First-principles data

GFN1-xTB (tight binding) run on boron nitride (space group P6̄m2, hexagonal), +0.5% uniaxial strain along [0001] finished: lowest optical phonon frequency at Γ (imaginary shown as negative) = 10.99 1/cm
optB88-vdW run on mercuric fluoride (space group Pnma, orthorhombic) finished: lowest optical phonon frequency at Γ (imaginary shown as negative) = 38.92 1/cm
vdW-DF3-opt2 run on L12 ZrRh₃ finished: lowest optical phonon frequency at Γ (imaginary shown as negative) = 152.1 1/cm
HSE06 run on NiAgIn₄ (space group P4/mmm, tetragonal), at 3 GPa finished: lowest optical phonon frequency at Γ (imaginary shown as negative) = 77.27 1/cm
PBEsol run on Ir₂ZnAl (space group P4/mmm, tetragonal) finished: lowest optical phonon frequency at Γ (imaginary shown as negative) = 111.2 1/cm, phonon contribution to the basal-plane electrical resistivity at 300 K = 2.825 μΩ cm, 300 K lattice-scattering resistivity along c = 3.296 μΩ cm, electron-phonon coupling strength λ = 0.121, electron mean free path at 300 K = 38.35 nm
r²SCAN run on In₃Ga₂P₂Sb₃ (space group C2, monoclinic) finished: lowest optical phonon frequency at Γ (imaginary shown as negative) = 61.61 1/cm
PBEsol run on 2H-CuAlO2 (space group P63/mmc), at 4 GPa finished: lowest optical phonon frequency at Γ (imaginary shown as negative) = 70.49 1/cm, average lattice thermal conductivity at 300 K = 71.05 W m-1 K-1, lattice thermal conductivity perpendicular to the c axis at 300 K = 65.19 W m-1 K-1, lattice thermal conductivity κL along c at 300 K = 82.76 W m-1 K-1, isotropic average of the lattice thermal conductivity tensor at 300 K in the absence of isotopic disorder = 72.11 W m-1 K-1; vs measured: CuAlO2 (delafossite, R-3m) at ambient pressure: thermal conductivity 3.5 W/(m K) (298 K, bulk material), thermal conductivity 3.5 W/(m K) (298 K)
r²SCAN run on BaScS₂F (space group P4/mmm, tetragonal) finished: lowest optical phonon frequency at Γ (imaginary shown as negative) = 70.62 1/cm, average lattice thermal conductivity at 300 K = 4.753 W m-1 K-1, lattice thermal conductivity perpendicular to the c axis at 300 K = 4.351 W m-1 K-1, lattice thermal conductivity κL along c at 300 K = 5.556 W m-1 K-1, isotropic average of the lattice thermal conductivity tensor at 300 K in the absence of isotopic disorder = 4.766 W m-1 K-1
r²SCAN run on CaCuTeF (space group P4/nmm, tetragonal) finished: lowest optical phonon frequency at Γ (imaginary shown as negative) = 34.91 1/cm
PBEsol run on Nb₄Rh₄Sn₃Sb (space group P4̄3m, cubic), -0.5% biaxial strain in the (111) plane finished: lowest optical phonon frequency at Γ (imaginary shown as negative) = 77.23 1/cm
r²SCAN run on Ca₄N₂ClI (space group P6̄m2, hexagonal), -3% uniaxial strain along [11-20] finished: lowest optical phonon frequency at Γ (imaginary shown as negative) = 63.68 1/cm
EAM (force field) run on CoFe₈ (space group I4/mmm, tetragonal) finished: lowest optical phonon frequency at Γ (imaginary shown as negative) = 139.9 1/cm